DFT results

Formula & Symmetry & Case & experiment & Theory & Calculated E$_g$ [eV] \\
\hline
AgInP$_2$Se$_6$ & No. 163 & 2D form, 1 layer thick & - & r²SCAN+rVV10 & 1.37 \\
Sr$_2$AsCl & No. 166 & - & - & HISS & 2.25 \\
CoTi$_2$S$_4$ & No. 12 & (001)-oriented surface, thickness t = 5.1 Å & - & HSE06 hybrid DFT & 0.00 \\
CaBiO$_2$I & No. 63 & (110)-oriented surface, thickness t = 20.9 Å & - & DFT-LDA & 2.88 \\
MoNi$_2$Zn & - & (110) surface slab, ca. 7 Å thick, outermost molybdenum exchanged for chromium & - & DFT-LDA & 0.00 \\
LaYAsSb & No. 160 & - & - & HSE12s & 0.00 \\
V$_5$Ir & No. 65 & (010)-oriented surface, thickness t = 6.2 Å & - & r2SCAN meta-GGA & 0.00 \\
HgBi$_2$ & No. 164 & - & - & HISS+SOC & 0.00 \\
HgZn$_3$S$_4$ & No. 156 & (11$\bar{2}$0)-oriented surface, thickness t = 9.6 Å & - & DFT (PBEsol) & 1.69 \\
ScMnRuSi$_2$ & No. 119 & (100)-oriented surface, thickness t = 7.7 Å & - & HSE06 hybrid DFT & 0.00 \\
KLiTlSb & No. 160 & (11$\bar{2}$0)-oriented surface, thickness t = 4.7 Å & - & HSE06 hybrid DFT & 1.32 \\
LaRh$_2$ & No. 194 & - & LaRh2 (Fd-3m): band gap 0 eV (a metal, no gap) & HSE06 hybrid DFT & 0.00 \\
monoclinic NiCo2Se4 & C2/m & (001) surface, 10.5 Å film & - & DFT (PBEsol) & 0.00 \\
ZnMoF$_6$ & No. 12 & 2D form, 1 layer thick & - & HSE06+SOC & 2.30 \\
RbCdSbBr6 & P312 & - & - & HSE06 hybrid DFT & 3.79 \\
Ti$_4$SnTe$_8$ & No. 216 & - & - & r2SCAN meta-GGA & 0.00 \\